Calculated properties

Within PBE0, PtS<sub>4</sub>Se<sub>2</sub>SnTi (#8) is found to have a theoretical band-gap energy of 2.1 eV.

Within PET-OMAD-S (machine-learned potential), Pb<sub>8</sub>ScZr<sub>7</sub> (#8) is found to have a Voigt–Reuss–Hill shear modulus of 29.30 GPa, a Hill-averaged Young's modulus of 79.00 GPa, a maximum zone-centre vibrational frequency of the computational cell of 195.5 cm-1, a Voigt-Reuss-Hill Poisson ratio ν<sub>VRH</sub> of 0.348, a speed of sound (longitudinal, polycrystalline) of 3.521 km/s and an isotropic aggregate V<sub>S</sub> of 1.700 km/s.

Within vdW-DF3-opt2, the (100) surface of avogadrite (KBF4) (Pnma) (8.6 Å film) is found to have an ionization potential (IP) of 8.6 eV.

Al<sub>7</sub>CdIn<sub>6</sub>Mg<sub>2</sub>Sr<sub>4</sub> (#5) (small pair separation) was studied in MACE-MPA-0 (machine-learned potential), where its pair interaction energy (negative = attractive) equals -0.036 eV.